Ti3Si (I-4); r2SCAN meta-GGA; minimum titanium–silicon bond distance d_min: 2.56 angstrom
Y6Bi2AsTe3 (C2/m); r²SCAN+rVV10; minimum yttrium–arsenic bond distance d_min: 2.82 angstrom; minimum yttrium–tellurium bond distance d_min: 3.05 angstrom; minimum yttrium–bismuth bond distance d_min: 3.06 angstrom
YCu3Zn2 (Cmmm); r2SCAN meta-GGA; Cu–Cu nearest-neighbor distance: 2.51 angstrom; minimum copper–zinc bond distance d_min: 2.53 angstrom; minimum yttrium–copper bond distance d_min: 2.92 angstrom
Th(CO3)2 (C2/c); r2SCAN meta-GGA; minimum carbon–oxygen bond distance d_min: 1.25 angstrom; minimum thorium–oxygen bond distance d_min: 2.39 angstrom
VNi4Pd3 (I4/mmm); r2SCAN meta-GGA; minimum nickel–palladium bond distance d_min: 2.52 angstrom; minimum vanadium–nickel bond distance d_min: 2.52 angstrom
TlAuCl2F2 (C2/c); r²SCAN+rVV10; minimum gold–fluorine bond distance d_min: 1.94 angstrom; minimum gold–chlorine bond distance d_min: 2.29 angstrom; minimum thallium–fluorine bond distance d_min: 2.73 angstrom
Ba4TiSb4 (P42/nmc); r²SCAN+rVV10; minimum titanium–antimony bond distance d_min: 2.68 angstrom; minimum barium–antimony bond distance d_min: 3.54 angstrom
NiCuSb (F-43m); r2SCAN meta-GGA; minimum nickel–copper bond distance d_min: 2.50 angstrom; minimum nickel–antimony bond distance d_min: 2.50 angstrom
YCu4Al (Cmmm); r2SCAN meta-GGA; minimum copper–aluminum bond distance d_min: 2.51 angstrom; minimum yttrium–copper bond distance d_min: 2.88 angstrom
K2Pb(SeO4)2 (R-3m); r2SCAN meta-GGA; minimum selenium–oxygen bond distance d_min: 1.64 angstrom; minimum potassium–oxygen bond distance d_min: 2.63 angstrom; minimum lead–oxygen bond distance d_min: 2.64 angstrom
CaMgNp2O8 (Cmmm); r2SCAN meta-GGA; minimum neptunium–oxygen bond distance d_min: 1.92 angstrom; minimum magnesium–oxygen bond distance d_min: 2.14 angstrom; minimum calcium–oxygen bond distance d_min: 2.25 angstrom
C30H24CoN4O14 (P-1); r²SCAN+rVV10; minimum hydrogen–oxygen bond distance d_min: 0.99 angstrom; minimum hydrogen–carbon bond distance d_min: 1.08 angstrom; minimum carbon–oxygen bond distance d_min: 1.22 angstrom; minimum nitrogen–oxygen bond distance d_min: 1.31 angstrom; C–C nearest-neighbor distance: 1.37 angstrom; minimum cobalt–oxygen bond distance d_min: 2.05 angstrom